DD-PBE0 on HSE06 geometries run on germanium, P–vacancy pair (P_Ge–V_Ge), at the measured lattice, charge -2, spin 1/2, about Cs symmetry, nucleus: Ge with 4 Ge at 2.45 to 2.46 Å, 4.32 Å from the atom with the most spin, mean of 2 alike (remark: probably depends on the cell's size; sensitive to the k-mesh; the isotropic part lacks core polarization) finished: isotropic ⁷³Ge hyperfine constant = -3.92 MHz, ⁷³Ge axial hyperfine parameter b (defined by A∥ = a + 2b) = -0.97 MHz
DD-PBE0 on HSE06 geometries run on rutile germania (P4₂/mnm), Zn atom occupying a Ge lattice site, charge -1, spin 1/2, about D2h symmetry, nucleus: Ge with 6 O at 1.84 to 1.93 Å, 2.87 Å from the atom with the most spin, mean of 2 alike (remark: the isotropic part lacks core polarization) finished: isotropic ⁷³Ge hyperfine constant = 12.6 MHz, ⁷³Ge axial hyperfine parameter b (defined by A∥ = a + 2b) = -0.14 MHz